[B2GP-PLYP-D3(BJ)//ωB97X-D3(BJ)] the gas-phase dissociation SiMe2(NMe2) → SiMe(NMe2) + CH3 (remark: not checked against measurements): bond dissociation energy at 0 K = 2.02 eV
[CCSD(T)//ωB97X-D3(BJ)] unimolecular decomposition of C₂F₅I(g) to CF₃CFI(g) and F(g), parent molecule: pentafluoroiodoethane (remark: not checked against measurements): bond dissociation energy at 0 K = 4.86 eV
[PBE0-D3(BJ)//ωB97X-D3(BJ)] the gas-phase dissociation PdMe2 → PdMe + CH3 (remark: not checked against measurements): bond dissociation energy at 0 K = 2.09 eV
[r²SCAN-D4//ωB97X-D3(BJ)] gas-phase dissociation MoCp2Cl2 → MoCp2Cl + Cl (remark: not checked against measurements): bond dissociation energy at 0 K = 2.95 eV
[r²SCAN-D4//ωB97X-D3(BJ)] the gas-phase dissociation GeMe3(OPh) → GeMe3 + OPh (remark: not checked against measurements): bond dissociation energy at 0 K = 3.14 eV
[r²SCAN-D4//ωB97X-D3(BJ)] gas-phase dissociation ZrCpBr3 → ZrBr3 + Cp (remark: not checked against measurements): bond dissociation energy at 0 K = 4.05 eV
[r²SCAN-D4//ωB97X-D3(BJ)] the gas-phase dissociation ReOF2 → ReF2 + O (remark: not checked against measurements): bond dissociation energy at 0 K = 7.08 eV
[ωB97M-V//ωB97X-D3(BJ)] the gas-phase dissociation CHFClBr → CHFCl + Br (remark: not checked against measurements): bond dissociation energy at 0 K = 2.70 eV
[ωB97M-V//ωB97X-D3(BJ)] the gas-phase dissociation PPhCl2 → PPhCl + Cl (remark: not checked against measurements): bond dissociation energy at 0 K = 3.34 eV
[PBE0-D3(BJ)//ωB97X-D3(BJ)] gas-phase dissociation AlBr3(PMe3) → AlBr3 + PMe3 (remark: not checked against measurements): bond dissociation energy at 0 K = 1.74 eV
[CCSD(T)//ωB97X-D3(BJ)] gas-phase dissociation CF2=CH → CF2 + CH, parent molecule: 2,2-difluorovinyl radical (remark: not checked against measurements): bond dissociation energy at 0 K = 4.78 eV
[CCSD(T)//ωB97X-D3(BJ)] unimolecular decomposition of GaH(OH)(g) to Ga(OH)(g) and H(g) (remark: not checked against measurements): bond dissociation energy at 0 K = 1.01 eV
[ωB97M-V//ωB97X-D3(BJ)] gas-phase dissociation GeMe2F2 → GeMeF2 + CH3 (remark: not checked against measurements): bond dissociation energy at 0 K = 3.49 eV
[B2GP-PLYP-D3(BJ)//ωB97X-D3(BJ)] the gas-phase dissociation GeMe3(NMe2) → GeMe3 + NMe2 (remark: not checked against measurements): bond dissociation energy at 0 K = 3.29 eV
[B2GP-PLYP-D3(BJ)//ωB97X-D3(BJ)] gas-phase dissociation InMeF2 → InF2 + CH3 (remark: not checked against measurements): bond dissociation energy at 0 K = 2.67 eV
[PBE0-D3(BJ)//ωB97X-D3(BJ)] gas-phase dissociation Ti(vinyl)Cl3 → TiCl3 + C2H3 (remark: not checked against measurements): bond dissociation energy at 0 K = 2.48 eV
[r²SCAN-D4//ωB97X-D3(BJ)] gas-phase dissociation TeMeBr → TeBr + CH3 (remark: not checked against measurements): bond dissociation energy at 0 K = 1.99 eV
[B2GP-PLYP-D3(BJ)//ωB97X-D3(BJ)] the gas-phase dissociation ZrOI → ZrO + I (remark: not checked against measurements; a ground state's spin is unsure): bond dissociation energy at 0 K = 3.51 eV
[ωB97M-V//ωB97X-D3(BJ)] gas-phase dissociation Si(OH)2(OEt) → Si(OH)2 + OEt (remark: not checked against measurements; a structure keeps a stray imaginary mode): bond dissociation energy at 0 K = 2.60 eV
[ωB97M-V//ωB97X-D3(BJ)] the gas-phase dissociation TiF4(CO) → TiF3(CO) + F (remark: not checked against measurements): bond dissociation energy at 0 K = 5.41 eV
[PBE0-D3(BJ)//ωB97X-D3(BJ)] reaction SiH₂=NH(g) → SiH₂N(g) + H(g), parent molecule: silanimine (remark: not checked against measurements): bond dissociation energy at 0 K = 4.50 eV
[B2GP-PLYP-D3(BJ)//ωB97X-D3(BJ)] unimolecular decomposition of CrOF₂(g) to CrF₂(g) and O(g) (remark: not checked against measurements; spin-contaminated): bond dissociation energy at 0 K = 4.63 eV
[B2GP-PLYP-D3(BJ)//ωB97X-D3(BJ)] unimolecular decomposition of CF₃CF₂CH₃(g) to CF₃CF₂CH₂(g) and H(g), parent molecule: 1,1,1,2,2-pentafluoropropane (remark: not checked against measurements): bond dissociation energy at 0 K = 4.38 eV
[r²SCAN-D4//ωB97X-D3(BJ)] gas-phase dissociation AlCl2(NEt2) → AlCl(NEt2) + Cl (remark: not checked against measurements): bond dissociation energy at 0 K = 4.99 eV
[ωB97M-V//ωB97X-D3(BJ)] gas-phase dissociation IrCp(CO)(py) → Ir(CO)(py) + Cp, py: pyridine (remark: not checked against measurements): bond dissociation energy at 0 K = 3.07 eV
[ωB97M-V//ωB97X-D3(BJ)] gas-phase dissociation Se(OMe)2 → Se(OMe) + OCH3 (remark: not checked against measurements): bond dissociation energy at 0 K = 2.36 eV
[B2GP-PLYP-D3(BJ)//ωB97X-D3(BJ)] gas-phase dissociation nHexNH2 → CH3CH2CH2CH2CH2CHNH2 + H, parent molecule: hexylamine (remark: not checked against measurements): bond dissociation energy at 0 K = 3.80 eV
[r²SCAN-D4//ωB97X-D3(BJ)] unimolecular decomposition of OCH₂CF₃(g) to CF₃CH₂(g) and O(g), parent molecule: 2,2,2-trifluoroethoxyl radical (remark: not checked against measurements): bond dissociation energy at 0 K = 3.90 eV
[B2GP-PLYP-D3(BJ)//ωB97X-D3(BJ)] gas-phase atomization of IrI to Ir + I (remark: not checked against measurements; includes a large, rough spin-orbit shift): bond dissociation energy at 0 K = 2.61 eV
[PBE0-D3(BJ)//ωB97X-D3(BJ)] unimolecular decomposition of S(O)H₂(g) to S(O)H(g) and H(g) (remark: not checked against measurements): bond dissociation energy at 0 K = 2.30 eV
[PBE0-D3(BJ)//ωB97X-D3(BJ)] unimolecular decomposition of BO₂(g) to BO(g) and O(g) (remark: not checked against measurements): bond dissociation energy at 0 K = 5.66 eV
[r²SCAN-D4//ωB97X-D3(BJ)] the gas-phase dissociation tBuBr → CH3CBr(CH2)CH3 + H, parent molecule: tert-butyl bromide (remark: not checked against measurements): bond dissociation energy at 0 K = 3.97 eV